DFT results

According to GGA-PBEsol, Ge2Sn5Si in R3m (remark: doubtful: the cell and its end members may not have kept one structure) has a ΔH_mix relative to GeSi3 (R3m) and GeSn3 (R3m) of 39.69 meV atom⁻¹. At the RPBE level, ordered Ge0.25Sn0.125Si0.625 in R3m (remark: doubtful: it includes the strain energy of another functional's geometry) shows a ΔH_mix relative to GeSi3 (R3m) and GeSn3 (R3m) of 71.03 meV atom⁻¹.